Calculations on SrCaSb in I4/mmm with r²SCAN yield a ΔEf of -1.1 eV per atom.
Calculations on HgZn2Se3 in Cc with r2SCAN+SOC (remark: doubtful: it includes the strain energy of another functional's geometry) yield a ΔEf of -0.6 eV per atom.
With GGA-PBEsol, we obtain for Y2PdAg in Fm-3m a ΔEf of -0.6 eV per atom.
Calculations on AgGaSeTe in Cc with optB88-vdW yield a ΔEf of -0.3 eV per atom.
Calculations on BaB2SiS6 in P1 with PET-MAD-S 1.6 (machine-learned potential) yield a ΔEf of -1.1 eV per atom.
With r²SCAN, we obtain for TlIrS2 in R-3m a ΔEf of -0.4 eV per atom.
Calculations on GaAl2BAs4 in R3m with GGA-PBEsol yield a ΔEf of -0.1 eV per atom.
Calculations on W2CoCu in Pmm2 with BEEF-vdW yield a ΔEf of 0.3 eV per atom.